Computed values

compound, symmetry, system, theory, remark, result
GaBAsSb, R3m, -, PET-OMAD-S (machine-learned potential), -, mean atomic volume 20.2 Å3/atom
Lu₂CoO₄, "Pnma, no. 62", -, PBE+U, -, "computed band gap on the k-point mesh, which may exceed the true gap (0 if below 0.1 eV) 2.20 eV"
ordered In₀.₂₅Ga₀.₅Al₀.₂₅Sb, "Pmm2, no. 25", (100) in-plane biaxial strain of -2.25%, PBEsol, -, largest Sb–ligand distance in the first coordination shell 2.772 Å; perpendicular strain ε⊥ along the (100) normal 1.609 %
SrHfSb₂S₂, "P4mm, no. 99", -, PBEsol, -, mass density 6.734 g/cm³; nearest-neighbor distance averaged over all atoms 2.730 Å; a-axis lattice constant 4.029 Å; c-axis length 8.717 Å; mean radius of the first coordination shell around the sulfur site 3.221 Å
ordered Sr₀.₅Ca₀.₅Zr₀.₅Ti₀.₅O₃, "P4̄2c, no. 112", -, HSE06, -, computed band gap 4.44 eV
rhombohedral BiFeO₃, -, +0.5% strain applied along the [112̄0] axis, MACE-MPA-0 (machine-learned potential), not the ground state, "total energy per atom referenced to zero strain 0.132 meV atom⁻¹; σ (uniaxial, tension positive) 0.651 GPa"
CuMnO₂, "P1̄, no. 2", -, r2SCAN, -, net magnetic moment μ 0.00 μB/atom
TaSbS₅, "I4mm, no. 107", -, WC, -, "near-Fermi-level density of states (DOS, window half-width ≈ 0.2 eV) 0.427 states/eV per atom"